Simulation summary

| formula | space group | method | result |
|---|---|---|---|
| tetragonal NaLi₃Te₂ | P-4m2, no. 115 | MACE-MPA-0 (machine-learned potential) | c44 14.58 GPa; VRH Poisson's ratio 0.214; aggregate compressional wave velocity VP 3.584 km/s; transverse sound velocity vt of the polycrystalline aggregate 2.161 km/s; Debye temperature from elastic constants 240.5 K |
| trigonal Ba₂CN₂F₂ | P-3m1, no. 164 | PET-MAD-S 1.6 (machine-learned potential) | c44 3.94 GPa; VRH Poisson's ratio 0.404 |
| hexagonal HfZrCTe | P-6m2, no. 187 | PET-OMAD-S (machine-learned potential) | c44 109.6 GPa; VRH Poisson's ratio 0.230; aggregate compressional wave velocity VP 5.215 km/s; transverse sound velocity vt of the polycrystalline aggregate 3.088 km/s; Debye temperature from elastic constants 393.0 K |
| trigonal VMn₃Ga₂C₂ | P3m1, no. 156 | PET-OMat-S (machine-learned potential) | c44 107.1 GPa; VRH Poisson's ratio 0.246; aggregate compressional wave velocity VP 6.446 km/s; transverse sound velocity vt of the polycrystalline aggregate 3.740 km/s; Debye temperature from elastic constants 549.7 K |
| La2PbTiO6 | R-3 | MACE-MPA-0 (machine-learned potential) | c44 30.24 GPa; VRH Poisson's ratio 0.322; aggregate compressional wave velocity VP 4.678 km/s; transverse sound velocity vt of the polycrystalline aggregate 2.399 km/s; Debye temperature from elastic constants 321.9 K |
| BeHg2Zn2Se5 | I-4m2 | PET-OMAD-S (machine-learned potential) | c44 32.73 GPa; VRH Poisson's ratio 0.324; aggregate compressional wave velocity VP 3.714 km/s; transverse sound velocity vt of the polycrystalline aggregate 1.894 km/s; Debye temperature from elastic constants 220.7 K |
| TiRhCu2 | P4/mmm | PET-MAD-S 1.6 (machine-learned potential) | c44 97.69 GPa; VRH Poisson's ratio 0.323; aggregate compressional wave velocity VP 5.386 km/s; transverse sound velocity vt of the polycrystalline aggregate 2.752 km/s; Debye temperature from elastic constants 389.6 K |
| trigonal Rb₂YScS₄ | P-3m1, no. 164 | PET-OMat-S (machine-learned potential) | c44 24.55 GPa; VRH Poisson's ratio 0.250; aggregate compressional wave velocity VP 4.836 km/s; transverse sound velocity vt of the polycrystalline aggregate 2.793 km/s; Debye temperature from elastic constants 311.0 K |
| rhombohedral Ge₃Si₁₁ | R3m, no. 160 | Tersoff (force field) | c44 47.68 GPa; VRH Poisson's ratio 0.257; empirical-model Hv 8.128 GPa; aggregate compressional wave velocity VP 7.355 km/s; transverse sound velocity vt of the polycrystalline aggregate 4.208 km/s; Debye temperature from elastic constants 508.1 K |
| rhombohedral Hg₅S₄Te | R3m, no. 160 | PET-MAD-S 1.6 (machine-learned potential) | c44 10.68 GPa; VRH Poisson's ratio 0.379; aggregate compressional wave velocity VP 2.991 km/s; transverse sound velocity vt of the polycrystalline aggregate 1.322 km/s; Debye temperature from elastic constants 146.6 K |
| Sc2TiPtN | P4/mmm | PET-OMat-S (machine-learned potential) | c44 71.12 GPa; VRH Poisson's ratio 0.291; aggregate compressional wave velocity VP 5.630 km/s; transverse sound velocity vt of the polycrystalline aggregate 3.054 km/s; Debye temperature from elastic constants 405.6 K |
| tetragonal GeTi₂SiSb₂ | P-4m2, no. 115 | PET-OMat-S (machine-learned potential) | c44 89.69 GPa; VRH Poisson's ratio 0.203; aggregate compressional wave velocity VP 5.642 km/s; transverse sound velocity vt of the polycrystalline aggregate 3.445 km/s; Debye temperature from elastic constants 427.3 K |
| tetragonal Hg₄SeTe₃ | I-42m, no. 121 | Stillinger-Weber (force field) | c44 18.61 GPa; VRH Poisson's ratio 0.346; aggregate compressional wave velocity VP 2.822 km/s; transverse sound velocity vt of the polycrystalline aggregate 1.371 km/s; Debye temperature from elastic constants 144.1 K |
| tetragonal V₈Pd | I4/mmm, no. 139 | MACE-MPA-0 (machine-learned potential) | c44 44.80 GPa; VRH Poisson's ratio 0.376; aggregate compressional wave velocity VP 6.021 km/s; transverse sound velocity vt of the polycrystalline aggregate 2.682 km/s; Debye temperature from elastic constants 378.4 K |
| trigonal SrCa₂S₃ | P-3m1, no. 164 | PET-OMat-S+D3(BJ) (machine-learned potential) | c44 48.41 GPa; VRH Poisson's ratio 0.227; aggregate compressional wave velocity VP 5.983 km/s; transverse sound velocity vt of the polycrystalline aggregate 3.557 km/s; Debye temperature from elastic constants 407.4 K |
| trigonal InGa₃Al₂P₆ | P3m1, no. 156 | MACE-MPA-0 (machine-learned potential) | c44 33.55 GPa; VRH Poisson's ratio 0.289; empirical-model Hv 5.936 GPa; aggregate compressional wave velocity VP 6.088 km/s; transverse sound velocity vt of the polycrystalline aggregate 3.317 km/s; Debye temperature from elastic constants 394.1 K |